{"formula": "amorphous In-Zn oxide (In:Zn = 2:1)", "case": "In atom (bonded to 6 O; to 5 O without the defect; 2.61 Å from the defect) at an O vacancy holding two H (charge 0; as two H on metals; the missing O was bonded to 4 In; nearest metals In at 1.7 Å, In at 2.4 Å, In at 2.4 Å, In at 2.8 Å and Zn at 3.7 Å)", "xc": "r²SCAN", "remark": "such values missed their lab check, which had only other elements; a learned potential made the glass; includes a lasting rearrangement of the glass", "¹¹⁵In quadrupolar coupling constant C_Q [MHz]": 361, "quadrupolar asymmetry parameter η_Q": 0.58}
{"formula": "amorphous indium gallium oxide with an atomic In:Ga ratio of 2:1", "case": "O atom (bonded to 4 In; 3.12 Å from the defect) at an O vacancy holding two H (charge 0; as two H on metals; the missing O was bonded to 2 In and 2 Ga; nearest metals In at 1.9 Å, Ga at 2.1 Å, In at 2.1 Å, Ga at 2.9 Å and Ga at 3.4 Å)", "xc": "LAK on r2SCAN geometries", "remark": "such values missed their lab check; a learned potential made the glass; includes a lasting rearrangement of the glass", "NQCC C_Q for ¹⁷O [MHz]": 1.45}
{"formula": "•N≡Ga3 dangling bond with an added H, near the interface of Si₃N₄ on polar-face GaN", "case": "1.1 Å into the GaN from interface 2, the N face, (000-1), of GaN against Si3N4", "xc": "HSE", "remark": "one site in one model; shallow levels aren't counted; a lower structure may be missing", "charge state with the lowest formation energy at every Fermi level in the GaN gap [e]": 0.00}
{"formula": "Mg,Mo-codoped polar orthorhombic ZrO₂ (Pca2₁) with 6.25% Mg and 6.25% Mo on the cation sites", "case": "stress-free, one quasi-random Zr28Mg2Mo2O64 cell, single domain, axis 1 the long one and 3 along the polarization as counted from fluorite", "xc": "r²SCAN", "remark": "not checked against measurements", "elastic constant C44 [GPa]": 77, "elastic constant C55 [GPa]": 63, "elastic constant C66 [GPa]": 101}
{"formula": "bilayer of GaSe-type GaInS2 (S-In-Ga-S from the bottom) on PtSe2 sliding from AbC AbbA to AbC BccB stacking", "case": "sites lettered from the bottom, anions in capitals, strained to a common lattice", "xc": "rev-vdW-DF2", "remark": "not checked against measurements", "lattice const. [angstrom]": 3.723, "change in the electrostatic potential rise from the vacuum below to the vacuum above [mV]": -75.5, "switchable vertical polarization in 2D (half the absolute difference in areal dipole density between the two states) [pC/m]": 0.334}
{"formula": "bond scission step c-[CH(SiI₂)CHCHCHCH]* → c-[CH(SiI)CHCHCHCH]* + I* on the Sc/Si termination of ScSi(010) (lattice constants c < a < b)", "xc": "rev-vdW-DF2", "remark": "not checked against measurements", "reaction energy at infinite separation of the adsorbed species [eV]": -0.60}
{"formula": "bare Mo(110)", "case": "band of the antisymmetric Si-F stretch of F bonded to Mo and Si (one mode per cell) at the reacting site before the step F* + SiF3* → SiF4 (earlier: SiF4 dissociates at its bond to F), 1.1 nm² cell", "xc": "rev-vdW-DF2", "average interatomic distance in the bonds that stretch [angstrom]": 1.682}
{"formula": "diamond cubic Si", "sg": "Fd-3m", "case": "Zn on Si's site next to interstitial Na, net spin 1 μB at charge 0 and 0 μB at charge -1", "xc": "HSE", "remark": "from an extrapolated curve; such barriers missed their lab check, and real ones can be far lower", "height of the crossing point above the initial-state minimum in the configuration coordinate diagram, electron capture at q = 0 [eV]": 0.35, "Marcus barrier for electron capture in charge state 0 [eV]": 0.64, "classical hole-capture energy barrier from the crossing of the configuration-coordinate curves, initial charge -1 [eV]": 0.09, "Marcus barrier for hole capture in charge state -1 [eV]": 0.02}
{"formula": "O-vacancy defect near the SiO₂/Si₀.₇₅Ge₀.₂₅(001) interface, Si₀.₇₅Ge₀.₂₅ strain-free", "case": "3.1 Å into the amorphous SiO2 from interface 1, at a site bonded to 2 Si", "xc": "TASK", "remark": "one site in one model; not converged with the cell's size; the same calculation in HSE06 missed its lab check", "effective correlation energy U (negative for negative-U behavior), charge state +1 [eV]": -1.79}
{"formula": "MoO₂Cl₂ adsorbed on GaN(0001) with 3/4 of the surface Ga atoms capped by H", "case": "coverage 0.95 per nm², intact", "xc": "r2SCAN+rVV10", "remark": "the slab has an unscreened polarization field; at best metastable, as a reacted form is lower in r2SCAN+rVV10; a bond of the surface opens", "deformation energy of the surface [eV]": 0.76, "distortion energy of the adsorbate, E_dist,ads [eV]": 0.59, "interaction energy between the distorted adsorbate and distorted surface [eV]": -3.17, "nonlocal dispersion contribution to the adsorption energy [eV]": -0.44, "change in vibrational zero-point energy (ZPE) due to adsorption [eV]": 0.03, "highest adsorbate harmonic frequency [1/cm]": 922}
{"formula": "amorphous In-Ga-Zn oxide (In:Ga:Zn = 2:1:1)", "case": "99 O atoms, defect-free, quenched sample 8", "xc": "r²SCAN", "remark": "not checked against measurements; a learned potential made the glass", "initial-state O 1s core-electron binding energy (CEBE) relative to the mean of all O atoms, averaged across the 7 with bonds to 2 In and 1 Ga [eV]": -0.10, "average initial-state O 1s XPS chemical shift from the overall mean binding energy for the 12 atoms coordinated to 2 In, 1 Ga and 1 Zn [eV]": 0.21, "initial-state O 1s core-electron binding energy (CEBE) relative to the mean of all O atoms, averaged across the 6 with bonds to 2 In and 2 Zn [eV]": 0.11, "initial-state O 1s core-electron binding energy (CEBE) relative to the mean of all O atoms, averaged across the 4 with bonds to 3 In [eV]": -0.31, "initial-state O 1s core-electron binding energy (CEBE) relative to the mean of all O atoms, averaged across the 12 with bonds to 3 In and 1 Ga [eV]": 0.11, "initial-state O 1s core-electron binding energy (CEBE) relative to the mean of all O atoms, averaged across the 13 with bonds to 3 In and 1 Zn [eV]": -0.24}
{"formula": "interstitial H near the interface of Al2O3 on In0.5Ga0.5As(110)", "case": "8.0 Å into the In0.5Ga0.5As from interface 2, the lower (110) face of In0.5Ga0.5As against Al2O3, bonded to 1 As at charge +1, bonded to 1 Ga at charge -1", "xc": "TASK", "remark": "one site in one model; a metastable level in HSE06; the same calculation in HSE06 missed its lab check", "defect transition level (0/-1) above E_V of In₀.₅Ga₀.₅As [eV]": 0.16}
{"formula": "Si(CH₃)₂(CHCH₂)* → Si(CH₃)₂* + CH₂CH* on the Al/Cu-terminated η2-CuAl(001) surface, indexed with b < c < a", "xc": "rev-vdW-DF2", "remark": "not checked against measurements", "reaction energy at infinite separation of the adsorbed species [eV]": 0.77}
{"formula": "anatase titanium dioxide", "sg": "I4₁/amd", "case": "Cr incorporated on the Ti sublattice (Cr_Ti), charge 0, spin 1, about C2v symmetry, nucleus: Cr with 6 O at 1.77 to 2.06 Å, part of the defect and with the most spin", "xc": "DD-PBE0 on HSE06 geometries", "remark": "not checked against measurements", "nuclear quadrupole coupling e²qQ/h of ⁵³Cr [MHz]": 25.3}
{"formula": "amorphous indium gallium oxide with an atomic In:Ga ratio of 1:5", "case": "O atom (bonded to 3 Ga at 1.87 to 1.90 Å), defect-free, quenched sample 7", "xc": "HSE06 on r2SCAN geometries", "remark": "such values missed their lab check; a learned potential made the glass", "NQCC C_Q for ¹⁷O [MHz]": 6.79}
{"formula": "NiSi2", "sg": "Fm-3m", "case": "interstitial Be", "xc": "PBEsol on r2SCAN geometries", "remark": "not checked against measurements", "dissolution energy of Be, referenced to bulk Be [eV]": 2.43}
{"formula": "monoclinic hafnium oxide", "case": "S-Ca pair (S_O–Ca_Hf), charge -1, spin 1/2, on the O site with 3 Hf at a mean 2.08 Å, about C1 symmetry, nucleus: O with 3 Hf at 2.05 to 2.25 Å and 1 S at 2.35 Å, 2.35 Å from the atom with the most spin", "xc": "HSE", "remark": "this charge is never the stable one", "oxygen-17 hyperfine interaction tensor eigenvalue closest to zero [MHz]": -11.0, "¹⁷O principal hyperfine coupling constant (middle by magnitude) [MHz]": -11.8, "¹⁷O principal hyperfine coupling constant (largest in magnitude) [MHz]": -147, "core spin-polarisation contribution to A_iso(¹⁷O) [MHz]": 38.7}
{"formula": "amorphous multicomponent oxide with In, Ga and Zn cations in a mole ratio of 3:2:1", "case": "O atom (bonded to 2 Ga and 1 Zn; 2.55 Å from the defect) at an O vacancy with one H 2.9 Å away (charge -1; as H on metal; the missing O was bonded to 1 In, 1 Ga and 2 Zn; the metals nearest to the vacant site are Ga at 1.7 Å, In at 1.9 Å, Zn at 2.2 Å, Zn at 2.3 Å and In at 3.6 Å)", "xc": "HSE06 on r2SCAN geometries", "remark": "such values missed their lab check; a learned potential made the glass; it may ionize in a larger cell; metals trap two of the electrons, and in HSE06 such forms are almost never as stable as charge +1", "NQCC C_Q for ¹⁷O [MHz]": 5.90}
{"formula": "second transition state in the aqueous cleavage of the Si-O bond of Si((CH2)3NH2)(OH)2-OSiH3 (a cluster model of a low-k film or a silane's monolayer) by H3PO4", "case": "3 further explicit waters, etchant at 1 mol/L, associative path; at this point: Si-O breaks and H transfer", "xc": "B3LYP-D4/C-PCM", "Si-O bond distance (bond to the leaving group) [angstrom]": 1.937, "imaginary frequency (absolute value) [1/cm]": 772}
{"formula": "2H-MoS2", "sg": "P63/mmc", "case": "P on S's site next to Re on Mo's site, 2H polytype, at the measured lattice, charge 0, atom: Re with 5 S at 2.37 to 2.39 Å and 1 P at 2.42 Å, part of the defect", "xc": "PBEsol ΔSCF on r2SCAN geometries", "remark": "such values missed their lab check, which had only other elements; the frozen core may make Re's shifts too large", "Re 4f core-level binding energy shift relative to substitutional Re on the Mo site in charge state +1 [eV]": -0.67}
{"formula": "amorphous gallium zinc oxide with an atomic Ga:Zn ratio of 1:1", "case": "Zn atom (bonded to 4 O at 1.93 to 2.03 Å), defect-free, quenched sample 6", "xc": "HSE06 on r2SCAN geometries", "remark": "such values missed their lab check; a learned potential made the glass", "C_Q(⁶⁷Zn) [MHz]": 25.8}
{"formula": "HfS₂(P-3m1):Cl_S 1.04%, 3.1×10²⁰ cm⁻³", "case": "bulk layered crystal, periodic array of neutral dopants, at the undoped r2SCAN+rVV10 lattice, no spin-orbit coupling", "xc": "r2SCAN on r2SCAN+rVV10 geometries", "remark": "the same calculation in HSE06 missed its lab check", "m*_opt (electrons) [m₀]": 0.691, "bare free-carrier plasmon energy [eV]": 0.787}
{"formula": "perovskite SrHfO₃ with 2 Er substituting for Hf and 1 O vacancy per 8 formula units", "case": "lowest arrangement found, stress-free, space group Pm, pseudocubic axes a ≤ b ≤ c", "xc": "PBEsol on r2SCAN+rVV10 geometries", "remark": "this method missed its lab check", "high-frequency dielectric constant along a": 4.36, "optical dielectric constant along the b axis": 4.31, "ε^∞_cc": 4.31}
{"formula": "the reaction HCOOH* → COOH* + H* on Ru(0001) precovered with 1.9 chd per nm²", "case": "1.59 nm² cell, chd: 1,3-cyclohexadiene", "xc": "harmonic transition-state theory on r2SCAN+rVV10//rev-vdW-DF2", "remark": "the same calculation in rev-vdW-DF2 missed its lab check on clean surfaces' barriers", "lg(k_fwd/s⁻¹) at 200 °C": 12.4, "lg(k_fwd/s⁻¹) at 300 °C": 12.4, "lg(k_fwd/s⁻¹) at 400 °C": 12.5, "log10 of the site-normalized backward rate constant in s⁻¹ at unit coverages, 300 °C": 3.0}